Computed values

[CCSD(T)//ωB97X-D3(BJ)] gaseous B(allyl)Me2, name: (allyl)dimethylborane (remark: not checked against measurements): vertical ionization energy = 9.42 eV, adiabatic ionization energy = 8.78 eV
[r2SCAN on r2SCAN+rVV10 geometries] bare amorphous InGaZnO4, intact adsorbed Si(OEt)4, coverage 0.86 per nm² (remark: one small patch, and a learned potential made the glass; at best metastable, as a reacted form is lower): shift of the vacuum level by the adsorbate (relative to the adsorbate-free surface) = -1.08 eV